Computed values

compound  space group  method  remark  energy of mixing from TiAu3 and TiAg3 in the I4/mmm structure [meV/atom]
TiAg₂Au  Fmmm  WC  doubtful: it includes the strain energy of another functional's geometry  -2.722
Ti₂Ag₅Au  Cmmm  EAM (force field)  doubtful: the cell and its end members may not have kept one structure  -8.008